Computed values

Q: What does a model fitted to full electron-phonon transport (PBEsol, on bands fitted to HSE06's, with spin-orbit coupling) give for In$_2$Cd$_3$S$_6$ (space group No. 146)?
A: The best power factor with holes, as a mean over directions, by a model fitted to full matrix elements is 4.4 μW/(cm K²).

Task: estimate the a model fitted to full electron-phonon transport (PBEsol, on bands fitted to HSE06's, with spin-orbit coupling) result for chalcopyrite-type CuPN$_2$.
Answer: best power factor with holes, as a mean over directions, by a model fitted to full matrix elements 19 μW/(cm K²)